First-principles data

crystal	symmetry	case	method	remark	C_Q(⁶⁷Zn) [MHz]	Voronoi spin population of the atom [electrons]
ZnO	-	N–vacancy complex (N_O–Va_O), charge 0, spin 1/2, about Cs symmetry, nucleus: Zn with 3 O at 1.94 to 1.95 Å, with the most spin, mean of 2 alike	PBEsol on HSE06 geometries	this charge is never the stable one	40.0	0.142
ZnGaInO₄	P2/m, #10	Cr atom occupying a Ga lattice site (Cr_Ga), Ga and Zn ordered in rows, charge +1, spin 1, about Cs symmetry, nucleus: Zn with 4 O at 1.96 to 2.01 Å, 3.23 Å from the atom with the most spin, mean of 2 alike	PBEsol on HSE06 geometries	-	-7.44	0.004